First-principles data

Crystal; Symmetry; System; Method; Remark; Heat of formation [eV/atom]; experiment
ScZn2; No. 194; -; optPBE-vdW; doubtful: it includes the strain energy of another functional's geometry; -0.33; -
ScAgTe2O8; No. 65; -; revTPSS; doubtful: it includes the strain energy of another functional's geometry; -1.30; -
Cs6AlSb3; P21/m; -; PET-OMat-S (machine-learned potential); -; -0.43; -
CrMoFe; No. 65; -; r²SCAN; doubtful; 0.20; -
V3Rh7; No. 12; -; SevenNet-l3i5 (machine-learned potential); doubtful: it relaxed to a cell whose proportions differ from the given one's by over 8%; -0.38; -
Hf4SbAs; No. 63; -; GGA-PBEsol; -; -0.60; -
Rb2WBr6; Fm-3m; -; PET-MAD-S 1.6 (machine-learned potential); -; -1.32; formation enthalpy -1106 kJ/mol, or -1.274 eV/atom (single crystal, 298 K)
Ag6Cu; R-3m; -; BEEF-vdW; doubtful: it includes the strain energy of another functional's geometry; 0.06; -
WMo2Cr; No. 123; -; WC; doubtful: it includes the strain energy of another functional's geometry; 0.06; -
FeIr3Zn2; No. 65; -; HSE; doubtful: it includes the strain energy of another functional's geometry; -0.31; -
CaPtAl; No. 57; -; HSE; doubtful: it includes the strain energy of another functional's geometry; -1.03; -
TiSnTaS6; No. 8; ultrathin sheet, 1L; BEEF-vdW; doubtful: it includes the strain energy of another functional's geometry; -0.87; -
MgHg2O3; No. 1; -; rev-vdW-DF2; -; -1.14; -
SrNi2Ga2; No. 139; -; r²SCAN; -; -0.40; -
Ta2Cr3Fe; No. 166; -; AM05; doubtful: it includes the strain energy of another functional's geometry; -0.13; -
Zr5SSe9; No. 8; -; DFT-LDA; doubtful: it includes the strain energy of another functional's geometry; -1.44; -
SrAu2Ag2; No. 139; -; rev-vdW-DF2; doubtful: it includes the strain energy of another functional's geometry; -0.38; -
Au2ZnAl2; No. 59; -; HSE; doubtful: it includes the strain energy of another functional's geometry; -0.36; -
RbCdInBr6; No. 149; -; HSE; -; -1.26; -
FeCo2Si2; Pmma; -; optB86b-vdW; doubtful: it includes the strain energy of another functional's geometry; -0.39; -
SrRuO3; No. 74; -; DFT-LDA; doubtful: it includes the strain energy of another functional's geometry; -2.16; -
HfZr2; No. 191; -; r²SCAN; -; -0.04; -
Ti3Mo2; No. 166; -; r²SCAN+SOC; -; -0.11; -
RbLiSnCl6; No. 149; -; SevenNet-0 (machine-learned potential); -; -1.50; -
Sc4Zr5; No. 139; -; HSE; doubtful: it includes the strain energy of another functional's geometry; 0.05; -
CdGeO3 perovskite; -; -; r²SCAN; -; -1.56; -
Na4OBr2; No. 139; -; DFT-LDA; -; -1.66; -
Ca4Zn4As3PH4; No. 8; -; r²SCAN; -; -0.81; -
Au8Al; No. 139; -; PET-OMAD-S (machine-learned potential); -; -0.12; -
Sr4MgZnSb2As2; Cm; -; GGA-PBEsol; -; -0.94; -
HfNi5RuZn; No. 38; -; GGA-PBEsol; -; -0.18; -
CGeSi3; No. 44; -; PET-MAD-S 1.6 (machine-learned potential); -; 0.17; -